crystal & space group & case & method & result \\
\hline
As1 B24 Ti11 & R-3m, #166 & - & r2SCAN meta-GGA & mean atomic volume 8.7 Å3/atom \\
SrEuMnO4 & I4mm & - & r2SCAN meta-GGA & shear modulus G 82 GPa; Young's modulus 208 GPa \\
Ag2 Al2 S3 Se1 & C2, #5 & temperature: 300, carriers: holes, doping: 19 & r2SCAN meta-GGA & best-to-worst-axis S²σ ratio at 300 K from AMSET, at the hole concentration that maximises the best-axis S²σ 2.6; peak p-type ZT at 300 K with an assumed lattice thermal conductivity 0.39; hole deformation potential 1.3 eV; electronic contribution to the dielectric constant as entered in AMSET 5.5; εs (AMSET input) 7.9 \\
Re5 Ta6 Ti1 & P4/mmm, #123 & - & r2SCAN+rVV10 & heat of formation -0.47 eV/atom \\
Co3 Ni9 Ti4 & P-6m2, #187 & - & r2SCAN meta-GGA & heat of formation -0.38 eV/atom \\
N6 Sr3 W2 & I4/mmm, #139 & - & r2SCAN+rVV10 & magnetic moment per atom 0.00 μ_B/atom \\
Fe6BP & C2 & (10-1) surface & RPBE & ΔE_ads of undissociated N2 at the RPBE level -0.36 eV \\
GdBiTe3 & R3m & - & r2SCAN meta-GGA & magnetic moment per atom 0.00 μ_B/atom \\
sphalerite ZnSe & - & - & r2SCAN meta-GGA & hydrogenic donor binding energy 20.3 meV; effective donor Bohr radius aD 37.5 Å; static permittivity εs in the screened Coulomb potential of a point charge 9.5 \\
ordered In0.75Ga0.25Bi(310) surface & P-43m, #215 & - & r2SCAN+rVV10 & surface formation energy 0.50 J m⁻² \\
Cu16 Mo7 O32 Te1 & I222, #23 & - & r2SCANh & mean atomic volume 14.6 Å3/atom \\
Cu3 P1 S2 Se2 & Pmn21, #31 & Si-for-P substitution (Si_P) & the study of a defect (r2SCAN, against HSE06's band edges) & formation energy of the defect with the Fermi level at mid-gap, under growth conditions that favour it -0.21 eV \\